Calculated properties

When Co8Zn2Al3 [R3c] is calculated with DFT-PBE, the formation energy from the elements is -0.1 eV/atom. When HfPtNi2Si4 [Pm] is calculated with DFT-PBE (remark: doubtful: it includes the strain energy of another functional's geometry), the formation energy from the elements is -0.4 eV/atom.